RhPt$_{2}$Ag (P4/mmm) by DFT (r2SCAN) => number of electrons in occupied 4d states per Rh atom 8.1, E$_{F}$-referenced center of mass of the occupied Rh 4d partial DOS -2.89 eV, number of electrons in occupied 5d states per Pt atom 9.0, E$_{F}$-referenced center of mass of the occupied Pt 5d partial DOS -3.16 eV, number of electrons in occupied 4d states per Ag atom 9.8, E$_{F}$-referenced center of mass of the occupied Ag 4d partial DOS -4.42 eV
Zn$_{4}$MnTe$_{5}$ (I$\bar{4}$) by r²SCAN+rVV10 => number of electrons in occupied 5p states per Te atom 5.0, occupied Te 5p band centre relative to the VBM -2.40 eV
Y3Fe4Ge4 (C2/m) by DFT (r2SCAN) => number of electrons in occupied 4d states per Y atom 2.2, E$_{F}$-referenced center of mass of the occupied Y 4d partial DOS -2.67 eV, number of electrons in occupied 3d states per Fe atom 6.7, E$_{F}$-referenced center of mass of the occupied Fe 3d partial DOS -2.74 eV, number of electrons in occupied 4s states per Ge atom 1.4, E$_{F}$-referenced center of mass of the occupied Ge 4s partial DOS -9.14 eV
C$_{4}$H$_{9}$CuNO$_{3}$ (P2$_{1}$/c) by r²SCAN+rVV10 => number of electrons in occupied 2p states per N atom 4.0, occupied N 2p band centre relative to the VBM -6.04 eV, number of electrons in occupied 1s states per H atom 0.6, occupied H 1s band centre relative to the VBM -5.99 eV, number of electrons in occupied 3d states per Cu atom 9.3, occupied Cu 3d band centre relative to the VBM -1.94 eV
Ba3Ga2Ge4O14 (P321) by DFT (r2SCAN) => number of electrons in occupied 5p states per Ba atom 5.9, occupied Ba 5p band centre relative to the VBM -10.28 eV, number of electrons in occupied 4s states per Ga atom 0.5, occupied Ga 4s band centre relative to the VBM -5.75 eV, number of electrons in occupied 4p states per Ga atom 0.8, occupied Ga 4p band centre relative to the VBM -3.58 eV
C$_{12}$H$_{16}$FeN$_{6}$O$_{2}$S$_{2}$ (P$\bar{1}$) by r²SCAN+rVV10 => number of electrons in occupied 3d states per Fe atom 6.5, occupied Fe 3d band centre relative to the VBM -1.04 eV, number of electrons in occupied 2p states per C atom 2.5, occupied C 2p band centre relative to the VBM -5.95 eV, number of electrons in occupied 2p states per O atom 5.0, occupied O 2p band centre relative to the VBM -6.23 eV
KGdSiSe$_{4}$ (P2$_{1}$) by r²SCAN+rVV10 => number of electrons in occupied 4p states per Se atom 4.7, occupied Se 4p band centre relative to the VBM -1.87 eV
NaTlCeF$_{6}$ (P$\bar{3}$1c) by DFT (r2SCAN) => number of electrons in occupied 4f states per Ce atom 0.8, occupied Ce 4f band centre relative to the VBM -2.14 eV, number of electrons in occupied 2p states per F atom 5.5, occupied F 2p band centre relative to the VBM -2.36 eV
PbYbF$_{5}$ (C2/c) by DFT (r2SCAN) => number of electrons in occupied 4f states per Yb atom 13, occupied Yb 4f band centre relative to the VBM -1.09 eV, number of electrons in occupied 2p states per F atom 5.6, occupied F 2p band centre relative to the VBM -2.95 eV
MgSc$_{2}$SnO$_{6}$ (R3) by DFT (r2SCAN) => number of electrons in occupied 2p states per O atom 5.1, occupied O 2p band centre relative to the VBM -1.55 eV
Ti5In2Al (I4/mmm) by DFT (r2SCAN) => number of electrons in occupied 3d states per Ti atom 2.9, E$_{F}$-referenced center of mass of the occupied Ti 3d partial DOS -1.26 eV, number of electrons in occupied 5s states per In atom 1.1, E$_{F}$-referenced center of mass of the occupied In 5s partial DOS -6.28 eV, number of electrons in occupied 5p states per In atom 2.5, E$_{F}$-referenced center of mass of the occupied In 5p partial DOS -3.21 eV
BaAgAuIn (R3m) by DFT (r2SCAN) => number of electrons in occupied 5p states per Ba atom 6.0, E$_{F}$-referenced center of mass of the occupied Ba 5p partial DOS -14.14 eV, number of electrons in occupied 4d states per Ag atom 9.8, E$_{F}$-referenced center of mass of the occupied Ag 4d partial DOS -5.08 eV, number of electrons in occupied 5d states per Au atom 9.7, E$_{F}$-referenced center of mass of the occupied Au 5d partial DOS -4.62 eV
VCoRuSi (F-43m) by DFT (r2SCAN) => number of electrons in occupied 3d states per V atom 3.9, E$_{F}$-referenced center of mass of the occupied V 3d partial DOS -2.52 eV, number of electrons in occupied 3d states per Co atom 7.9, E$_{F}$-referenced center of mass of the occupied Co 3d partial DOS -2.38 eV, number of electrons in occupied 4d states per Ru atom 7.5, E$_{F}$-referenced center of mass of the occupied Ru 4d partial DOS -3.33 eV
Cu2CdO4 (I41/amd) by DFT (r2SCAN) => number of electrons in occupied 3d states per Cu atom 9.0, occupied Cu 3d band centre relative to the VBM -2.87 eV, number of electrons in occupied 4d states per Cd atom 9.9, occupied Cd 4d band centre relative to the VBM -6.87 eV, number of electrons in occupied 2p states per O atom 5.0, occupied O 2p band centre relative to the VBM -2.99 eV
michenerite (BiPdTe) by r²SCAN+rVV10 => number of electrons in occupied 6s states per Bi atom 1.9, E$_{F}$-referenced center of mass of the occupied Bi 6s partial DOS -11.07 eV, number of electrons in occupied 6p states per Bi atom 2.9, E$_{F}$-referenced center of mass of the occupied Bi 6p partial DOS -3.26 eV, number of electrons in occupied 4d states per Pd atom 9.2, E$_{F}$-referenced center of mass of the occupied Pd 4d partial DOS -3.46 eV
C$_{19}$H$_{14}$F$_{3}$OP (P$\bar{1}$) by r²SCAN+rVV10 => number of electrons in occupied 2p states per C atom 2.9, occupied C 2p band centre relative to the VBM -3.95 eV, number of electrons in occupied 1s states per H atom 0.7, occupied H 1s band centre relative to the VBM -4.94 eV, number of electrons in occupied 3p states per P atom 1.9, occupied P 3p band centre relative to the VBM -4.67 eV